Computed values

Within r2SCAN meta-GGA, europium copper arsenide (EuCuAs) (P63/mmc) is found to have a rigidity modulus of 48.2 GPa and a Young modulus of 118 GPa. Within DFT (PBE), cubic SiP2 is found to have a rigidity modulus of 78 GPa and a Young modulus of 188 GPa. Within r2SCAN meta-GGA, europium gallium silicide (Eu2Ga3Si) (P6/mmm) is found to have a rigidity modulus of 50 GPa and a Young modulus of 116 GPa. Within r2SCAN meta-GGA, CoNiAs2 (P-3m1) is found to have a rigidity modulus of 64 GPa and a Young modulus of 170 GPa.